DFT results

[r²SCAN+rVV10] Ba2Sb2As (space group Immm, orthorhombic): As 4s orbital occupancy per atom = 1.9, occupied As 4s band center relative to the Fermi level = -10.27 eV, As 4p orbital occupancy per atom = 3.8, occupied As 4p band center relative to the Fermi level = -2.33 eV